{"formula": "NaCl-type GaN", "xc": "DFT (PBE)", "incompressibility [GPa]": 208, "observed": "bulk modulus 208 GPa (NaCl type, bulk material, high-pressure phase, high-pressure X-ray diffraction)"}
{"formula": "rock-salt ZrN", "sg": "Fm-3m, no. 225", "xc": "DFT (PBEsol)", "incompressibility [GPa]": 270, "observed": "bulk modulus 249 GPa (cubic rocksalt)"}
{"formula": "rhombohedral PbCd₃Se₄", "sg": "R3m, no. 160", "xc": "SevenNet-0 (machine-learned potential)", "incompressibility [GPa]": 38}
{"formula": "ScYN2", "sg": "C2/m", "xc": "PET-OMat-S (machine-learned potential)", "incompressibility [GPa]": 168}
{"formula": "orthorhombic Cd₃PAs", "sg": "Cmme, no. 67", "xc": "MACE-MPA-0 (machine-learned potential)", "incompressibility [GPa]": 49}
{"formula": "orthorhombic Pb₂YInSe₅", "sg": "Cmc2₁, no. 36", "xc": "MACE-MPA-0 (machine-learned potential)", "incompressibility [GPa]": 17}
{"formula": "tetragonal Mn₃Co", "sg": "P4/mmm, no. 123", "xc": "PET-OMat-S (machine-learned potential)", "incompressibility [GPa]": 137}
{"formula": "monoclinic B₃AlP₂As₂", "sg": "Cm, no. 8", "xc": "PET-OMat-S (machine-learned potential)", "incompressibility [GPa]": 114}